Simulation summary

Sc$_{7}$Pb$_{2}$N$_{6}$ (space group P6$_{3}$/mmc, hexagonal) / r²SCAN+rVV10 / shear modulus of elasticity 90 GPa / Young modulus 217 GPa
GaAc$_{2}$N$_{3}$ (space group Cmc2$_{1}$, orthorhombic) / HSE06 / computed energy gap 1.22 eV
Pt$_{4}$BaP$_{6}$ (space group C2/c, monoclinic) / HSE06 / computed minimum direct band gap 1.14 eV / computed SOC-corrected band gap 1.04 eV
Ti3NbAl2 (space group P-3m1) / r2SCAN / formation energy -0.36 eV/atom
In$_{3}$AgP$_{2}$Te$_{2}$ (space group P-4m2, tetragonal) / r²SCAN+rVV10 / cell volume per atom 29.2 Å^3/atom
L11 AgPt (space group R-3m, rhombohedral) / r2SCAN / density 15.70 g cm⁻³ / E$_{compound}$ − E$_{competing}$ phases -26 meV atom⁻¹ / cohesion energy 4.34 eV/atom / N(E$_{F}$) 0.39 per eV per atom
RuPaY$_{2}$(031) (space group Pnma, orthorhombic) / r2SCAN (remark: on (031), C next to Y, H to Ru and Y) / r²SCAN barrier height E$_{b}$ for dissociative chemisorption of gaseous CH$_{4}$ 0.55 eV / CH$_{4}$ dissociation barrier relative to the adsorbed molecule at the r2SCAN level 0.73 eV / r2SCAN transition-state energy for CH$_{4}$ dissociation 0.55 eV / final-state energy for CH$_{4}$ dissociation onto adjacent sites (r2SCAN) -0.72 eV
Cu2Ga2W3MoO16 (space group Pc) / HSE06 / computed SOC-corrected band gap 1.50 eV / density 7.36 g cm⁻³ / E$_{compound}$ − E$_{competing}$ phases 56 meV atom⁻¹
Ta$_{2}$Sc$_{2}$BaN$_{5}$ (space group R-3m, rhombohedral) / r²SCAN+rVV10 / density 9.03 g cm⁻³ / E$_{compound}$ − E$_{competing}$ phases 180 meV atom⁻¹ / cohesion energy 6.73 eV/atom / N(E$_{F}$) 0.20 per eV per atom
Pt$_{7}$Sc (space group Cmmm, orthorhombic) / r2SCAN / bulk elastic modulus 242 GPa
PdSiSe3 (space group C2/m), (20-1) surface / the study of adsorption in HSE06+D4 (starting from r²SCAN+rVV10's structures) / adsorption energy E$_{ads}$ of CO calculated using HSE06 with the D4 dispersion correction -0.15 eV
Sn$_{7}$TiO$_{16}$ (space group C2, monoclinic) / r²SCAN+rVV10 / formation energy -2.11 eV/atom
Pd$_{2}$Ti (space group I4/mmm, tetragonal) / r2SCAN / formation energy -0.65 eV/atom
SnSi$_{2}$O$_{6}$ (space group P-1, triclinic) / r²SCAN+rVV10 / sliding barrier ΔE$_{slide}$ 4.03 meV/Å^2 / sliding energy barrier (higher value if there are two interlayer gaps) 4.03 meV/Å^2
Al$_{2}$Ru$_{3}$FeTa$_{2}$ (space group P-4m2, tetragonal) / r2SCAN / bulk elastic modulus 253 GPa
K2H6C3(HCO3)2 (space group C2/c) / r²SCAN+rVV10 (remark: with most of the surface rearranged) / surface energy weighted by Wulff facet area fractions 0.36 J m-2 / percentage of total facet area from the dominant form in the equilibrium morphology 45 % / equilibrium crystal shape (ECS) flatness 1.13